r2SCAN+rVV10 gives antiperovskite Li3HSe a formation energy from the elements of -1.02 eV per atom. r2SCAN+rVV10 predicts that PdSiSe (#198) has a formation energy from the elements of -0.43 eV per atom. HSE06 gives LiHgB3O6 (#14) a formation energy from the elements of -2.10 eV per atom. r²SCAN predicts that Sc2TcOs (Fm-3m) has a formation energy from the elements of -0.19 eV per atom. r²SCAN gives K3Be2(N3)N2 (#41) a formation energy from the elements of -0.39 eV per atom. r2SCAN+rVV10 predicts that BaAs3 (#12) has a formation energy from the elements of -0.80 eV per atom. r2SCAN+rVV10 gives Ag2CdSiO4 (Pna21) a formation energy from the elements of -1.51 eV per atom. r²SCAN predicts that Ba2AuTl (#225) has a formation energy from the elements of -0.56 eV per atom.